V3W6Cr2, thin (110)-oriented layer, slab thickness of about 8 Å, indexed in the ordered cell, Cr atoms nearest the surface replaced with Fe by DFT (PBEsol) → magnetic moment 0.18 μB/atom
YScCu2 in P4/mmm by HSE06 hybrid DFT (remark: doubtful: it includes the strain energy of another functional's geometry) → formation energy per atom -0.25 eV atom⁻¹
Ca2MgIn6, (10-10) film, about 11 Å thick (on the ordered crystal's own axes), with Tl for the outermost In by HSE06 hybrid DFT → calculated band gap Eg 0.00 eV
Cr3W4CN6 in P3m1 by PBEsol+DMFT → largest lasting magnetic moment of any d shell in the paramagnetic regime 1.639 μB, largest instantaneous d-electron local moment 2.503 μB
In6Ga2As7Sb in Cm, neutral As_{Ga} (site 2 of 2), 48-site supercell, all Δμ = 0 relative to the elemental phases by DFT (PBEsol) → E_form 1.60 eV
Ge8S3Se3Te2 in Cm by TASK → calculated largest gap near EF 1.266 eV, calculated HOMO-LUMO gap 1.266 eV
Sc3In2Te6 in C2/m, (110) face, slab thickness = 11.9 Å by r2SCAN meta-GGA → mean NN distance 2.880 angstrom, slab thickness d between the centres of the outermost atoms 11.25 angstrom, shortest interatomic contact 2.776 angstrom
Co8P8Te5Se3 in P1 by WC (remark: doubtful: it includes the strain energy of another functional's geometry) → alloy formation enthalpy from the Pbca parent compounds CoPSe and CoPTe 18.43 meV per atom
Y8CP3S4 in R-3m, neutral V_{Y} (next to 3 P and 3 S), 32-site supercell, all Δμ = 0 relative to the elemental phases by SevenNet-l3i5 (machine-learned potential) → E_form 3.08 eV
CaZr4Zn5 in P4/mmm, (110) surface, 4.7 Å film by DFT (PBEsol) → average DOS within approximately ±0.2 eV of the Fermi level 1.054 states/eV per atom
CaScSe2 in P4/mmm, (110) face, slab thickness = 14.0 Å by optPBE-vdW → electron work function 2.80 eV
AgAlSeS in I212121 by HSE06 hybrid DFT (remark: doubtful: the cell is unstable against strain in DFT) → shear modulus (VRH average) 20.58 GPa, Young's modulus E in the Hill approximation 55.41 GPa, νH 0.346, polycrystalline P-wave velocity 4.437 km/s, polycrystalline shear wave velocity 2.151 km/s, θD^el 253.2 K
TiMnRhSn in F-43m by DFT-LDA → calculated HOMO-LUMO gap 0.000 eV
NaAg2InCl6 in R3 by MACE-MPA-0 (machine-learned potential) → bulk modulus K 26 GPa
Sc6P2Te3S in P-1 by DFT (PBEsol) → average DOS within approximately ±0.4 eV of the Fermi level 0.440 states/eV per atom
Sr2SbSnP in P21/m by HSE06 hybrid DFT → cell length a 7.105 angstrom, lattice constant b 4.441 angstrom, unit-cell edge length c 11.12 angstrom, crystal density 4.418 g/cm^3, mean NN distance 2.815 angstrom, lattice angle β of the conventional cell 106.8 degrees
Sc3InHf2N6 in Pm, neutral V_{Hf} (site 2 of 2), periodic cell with 24 atoms by r2SCAN meta-GGA → avg. 1NN radial relaxation around the defect (+ outward, − inward) 0.166 angstrom, largest atomic shift in the host crystal 0.200 angstrom
CsYbI3 in Pnma, (100) face, slab thickness = 8.6 Å by BEEF-vdW (remark: doubtful: it includes the strain energy of another functional's geometry) → surface energy γ 0.22 J/m^2
Ag2Ga2S3Te in C2, Pb_{Ga}, 1 in every 8 substituted by r2SCAN meta-GGA → calculated largest gap near EF 0.811 eV, calculated HOMO-LUMO gap 0.093 eV
Ti3MoC4 in R-3m, (11-20) surface, 6.1 Å film by HSE06 hybrid DFT → average DOS within approximately ±0.2 eV of the Fermi level 0.316 states/eV per atom
SrLaO4 in C2/m by DFT (PBEsol) → cell volume per atom 15.7 A^3/atom
IrCo5Ni in I4mm, In substituting for Ir, 1 in 5 by r2SCAN meta-GGA → cell length a 2.583 angstrom, unit-cell edge length c 24.23 angstrom, mean distance between the dopant and its 12 nearest neighbours 2.681 angstrom, lattice volume change on a per-atom basis 1.240 %
Mo2Ga2C in P63/mmc, Sn_{Ga}, 1 in every 16 substituted by r²SCAN+D3(BJ)-ATM → ΔE_sub 0.28 eV
Cs3NbPo4 in I-43m by r2SCAN meta-GGA → cell volume per atom 51.7 A^3/atom